Computed values

clean (0001)-oriented α-Al2O3 surface, surface Al atom (bonded to 3 O, and to N of the adsorbate; 0.3 Å above the adsorbate-free surface's top heavy atom) beside intact adsorbed HNEt2, coverage 0.73 per nm² / r²SCAN ΔSCF on r²SCAN+rVV10 geometries / ΔEB(Al 2p3/2) relative to the substrate line -0.51 eV / initial-state term of ΔEB(Al 2p3/2) relative to the substrate line -0.82 eV / final-state contribution to the Al 2p3/2 core-level shift relative to the substrate peak 0.31 eV